{"formula": "W3S2", "sg": "I4/mmm", "case": "on the lattice of Nb3S2", "xc": "LDA", "mean density of states in a window of roughly ±0.2 eV centred on EF [states/eV per atom]": 0.886}
{"formula": "Fe2LaNSi2", "sg": "Cmmm", "xc": "PBEsol+DMFT", "remark": "not the ground state", "largest screened d-shell local moment in the paramagnetic phase [Bohr magnetons]": 0.983, "largest instantaneous d-shell moment m_inst [Bohr magnetons]": 1.910, "m*/m_band": 2.238}
{"formula": "cesium lithium cadmium selenide CsLiCdSe2", "sg": "P2/m", "xc": "M05-2X", "theoretical band gap [eV]": 5.25}
{"formula": "Sc2ZnAl", "sg": "P4/mmm", "xc": "GGA-PBEsol", "wavenumber of the lowest-lying optical phonon at the Brillouin zone centre (negative if imaginary) [cm^-1]": 152.7}